Simulation summary

Calculations on Ge2Se in Cmmm, orthorhombic (temperature: 300) with Boltzmann equation in r²SCAN (remark: without scattering by electrons) yield a mean lattice thermal conductivity at 300 K by the Boltzmann equation in r2SCAN of 7.83 W/(m K), a lattice thermal conductivity in r2SCAN at 300 K in the worst direction of 4.23 W/(m K) and a ratio of the lattice thermal conductivity in r2SCAN at 300 K in the best direction to that in the worst of 3.2.